compound; space group; case; functional; result
Zr3AgZn2; P4/mmm; -; DFT-PBEsol; min. optical phonon freq. at Γ (imag. as negative) 77.83 cm⁻¹
Y2LuAlO; P4/mmm; -; DFT-HSE06; min. optical phonon freq. at Γ (imag. as negative) 119.2 cm⁻¹
monoclinic Sn2O3; P2_1/c; (001) in-plane biaxial strain of -2.25%; DFT-r2SCAN; "min. optical phonon freq. at Γ (imag. as negative) 68.05 cm⁻¹; average high-frequency dielectric constant 5.805; isotropically averaged refractive index n(λ → ∞) 2.409"
monoclinic SnPb2CaTe4; P2/m; [001] axis strained uniaxially by -1.2%; DFT-PBEsol; min. optical phonon freq. at Γ (imag. as negative) 25.69 cm⁻¹
rhombohedral Cu2InBa; R3m; -; DFT-PBEsol; "min. optical phonon freq. at Γ (imag. as negative) 57.53 cm⁻¹; basal-plane ρe-ph at 300 K 18.99 μΩ-cm; ρph(300 K) along c 75.67 μΩ-cm; λep 0.488; mean free path le of conduction electrons at 300 K 7.900 nm"
TiPt2Se6; P-3m1; at 6 GPa; r²SCAN+D3(BJ); min. optical phonon freq. at Γ (imag. as negative) 42.06 cm⁻¹
monoclinic Bi2HgInP2; Pm; in the unit cell of InHgBi2As2; DFT-PBEsol; min. optical phonon freq. at Γ (imag. as negative) 41.23 cm⁻¹
hexagonal ZrTe; P-6m2; +1.5% strain along [11-20], no Poisson relaxation; DFT-PBEsol; min. optical phonon freq. at Γ (imag. as negative) 203.9 cm⁻¹